Pb3CdTe4 [R-3m, rhombohedral]; r²SCAN; harmonic mean of the directional hole effective masses 0.221 m₀
Sr2HfSnO6 [I4/m, tetragonal], (100) slab, 8.7 Å film; PBE; calculated Eg 2.46 eV
Ba2TiTaO6 [P4/mmm], neutral O interstitial, 30-atom cell, from the pure elements; PBEsol; E_f -0.79 eV
SnSi7C8 [Pm, monoclinic], neutral vacancy on the silicon sublattice (site 4 of 7), 32-atom cell, from the pure elements; PBE; E_f 6.61 eV
InAl2Sb3 [I-4m2, tetragonal], neutral indium-on-aluminum antisite, 30-atom cell; r²SCAN; mean radial displacement of the defect's first coordination shell (positive outward) 0.126 Å; maximum displacement of a host atom from its unrelaxed position 0.130 Å
MnCo [P-6m2], (11-20) surface, 8.5 Å film; PBE (remark: doubtful); workfunction 4.38 eV
KRbNiO2 [Cmcm]; PBE (remark: doubtful); harmonic mean of the directional hole effective masses 1.776 m₀
B31 nickel monosilicide, (001) slab, 8.4 Å film; r²SCAN; workfunction 4.59 eV [experiment: NiSi (Pnma): work function = 4.82 eV]
CaCd2As2 [P-3m1], (11-20) surface, 4.5 Å film; MS2; conduction band minimum below the vacuum level 3.57 eV
GaAlN2 [P3m1], Zn substituting for Ga (site 2 of 2), 1 in 8; RPBE (remark: doubtful: it includes the strain energy of another functional's geometry); substitution energy 1.98 eV
GaAlAs2, (11-20) film, about 8 Å thick ({110} on the underlying cubic axes), with P for the outermost As; PBE; calculated Eg 1.19 eV
Lu2Zr2O7 pyrochlore; PBEsol; highest Γ-point phonon frequency of the simulation cell 774.5 cm⁻¹
Ni2Al5 [R-3m, rhombohedral], (11-20) slab, 4.3 Å film; r²SCAN (remark: doubtful: the k-mesh, or the interpolation on it, may be too coarse); electronic DOS in a window of about ±0.2 eV centered on the Fermi energy 0.546 states/eV per atom
vanadium(IV) oxide(R), (001) slab, 7.1 Å film; PBE; E_surf 1.23 J m-2
Hf2TiIrSi4 [Pm, monoclinic]; r²SCAN; electronic DOS in a window of about ±0.4 eV centered on the Fermi energy 0.430 states/eV per atom
Cd3SeTe2 [P3m1]; LDA; lattice constant a 4.429 Å; cell parameter along the c axis 10.82 Å; ρ 6.063 g/cm³; mean nearest-neighbor separation 2.680 Å; min. internuclear distance 2.599 Å
Y2Sc2InN5 [I4/mmm, tetragonal], (110) slab, 9.5 Å film; PBE; ionization potential 3.42 eV
PbSnO2 [Pmm2], sheet, 2 layers; rVV10; cleavage energy 0.51 J m-2
MoWO6 [P4mm, tetragonal], vanadium-on-molybdenum substitution, 1 in 4; LAK (remark: doubtful: it includes the strain energy of another functional's geometry); substitution energy 0.95 eV
SiO2 [I41/amd], (100) surface, 7.1 Å film; PBEsol (remark: doubtful: it includes the strain energy of another functional's geometry); E_surf 1.28 J m-2 [experiment: SiO2 (phase not stated): mean surface energy = 0.287 J/m²]
Ta5TiC6 [Cmmm, orthorhombic]; PBEsol; lattice constant a 4.426 Å; cell length b 13.25 Å; cell parameter along the c axis 4.428 Å
Ga6Al12P3Si2As13 [P31m, trigonal], middle pair; PBE (remark: doubtful: the moment doesn't fit the electron count, so bands are partly filled on this k-mesh); calculated largest spacing between adjacent energy levels near the Fermi level 0.855 eV; calculated HOMO-LUMO energy gap ΔEHL 0.000 eV
MoS2, sheet; r²SCAN; lattice constant a 3.183 Å; thickness excluding van der Waals radii 3.105 Å
GeSi4C [P3m1, trigonal], neutral vacancy on the carbon sublattice, 24-atom cell, from the pure elements; SevenNet-l3i5 (machine-learned potential); E_f -0.96 eV